According to ωB97M-V/SMD//B3LYP-D4, the aqueous cleavage of the Hf-O bond of Hf(OH)3-OSi(OH)3 (a cluster model of a silicate of Hf) by water (3 further explicit waters, in pure water, hydrolysis) (remark: this method missed its lab check; includes the metal's uptake of water; the metal may hold too few waters; forms with a further bridge, which can be much lower, were left out) has a free energy of the pre-reaction complex with respect to the isolated reactants at 25 °C of -45.5 kJ mol⁻¹, a ΔG(separated reactants → TS) at 25 °C for Hf–O rupture of 9.0 kJ mol⁻¹ and a Gibbs energy ΔG of the post-reactive complex relative to the reactants at infinite separation (25 °C) of -26.9 kJ mol⁻¹. At the ωB97M-V/SMD//B3LYP-D4 level, the aqueous cleavage of the Si-N bond of Si(NH2)2(OH)-NHSiH3 (a cluster model of silicon nitride) by HO2⁻ (keeping its O-O bond) (3 further explicit waters, etchant at 1 mol/L, associative path) (remark: this method missed its lab check) shows a free energy of the pre-reaction complex with respect to the isolated reactants at 25 °C of 0.5 kJ mol⁻¹, a Gibbs free energy change at 25 °C from the separated reactants to transition state 1 (Si-O bond-forming step) of 45.5 kJ mol⁻¹, a relative free energy ΔG of the adduct IM1 at 25 °C (separated reactants taken as zero) of 0.2 kJ mol⁻¹, a ΔG(separated reactants → adduct Int2) at 25 °C of 33.9 kJ mol⁻¹, a Gibbs free energy of TS3 (Si-N bond cleavage) relative to the separated reactants at 25 °C of 43.8 kJ mol⁻¹ and a Gibbs energy ΔG of the post-reactive complex relative to the reactants at infinite separation (25 °C) of -8.9 kJ mol⁻¹. At the r2SCAN-D4/SMD//B3LYP-D4 level, the aqueous cleavage of the Si-O bond of Si(CH2SiH3)(OH)2-OSiH3 (a cluster model of a low-k film or a silane's monolayer) by water (3 further explicit waters, in pure water, associative path) (remark: this method missed its lab check) shows a free energy of the pre-reaction complex with respect to the isolated reactants at 25 °C of 7.0 kJ mol⁻¹, a Gibbs energy of the addition intermediate at 25 °C measured from the isolated reactants of 87.5 kJ mol⁻¹ and a Gibbs energy ΔG of the post-reactive complex relative to the reactants at infinite separation (25 °C) of 20.7 kJ mol⁻¹. At the ωB97M-V/C-PCM//B3LYP-D4 level, aqueous-phase Ge–H scission of GeH3-H by the HF2⁻ ion (3 further explicit waters, etchant at 1 mol/L, direct path with no adduct) (remark: this method missed its lab check) shows a free energy of the pre-reaction complex with respect to the isolated reactants at 25 °C of 34.0 kJ mol⁻¹, a transition-state Gibbs energy with respect to the separated reactants at 25 °C (Ge-F bond forming, Ge-H bond breaking, hydrogen transfer) of 132.6 kJ mol⁻¹ and a Gibbs energy ΔG of the post-reactive complex relative to the reactants at infinite separation (25 °C) of 11.5 kJ mol⁻¹.